Simulation summary

formula	space group	system	functional	N(E) within ~0.4 eV of EF [states/eV per atom]
Ti2Ga intermetallic	P63/mmc	Sn(Ga) center, 1 out of 12	DFT-LDA	1.087